{"compound": "monoclinic SnSSe", "space_group": "Cm", "system": "+1.2% biaxial strain parallel to (100)", "method": "PBE+D3(BJ)", "volume [Å^3/atom]": 24.4}